When an O vacancy near the interface of amorphous La2O3 on amorphous SiO2 (0.5 Å into the amorphous La2O3 from interface 1) is calculated with TASK (remark: one site in one model; a metastable level in HSE06; a nearby site is lower; a lower state of another sort isn't counted; includes a wider rearrangement of the stack; a lower structure may be missing; the same calculation in HSE06 missed its lab check), the E(+2/+1) − E_V, with E_V of amorphous La2O3 is 3.46 eV.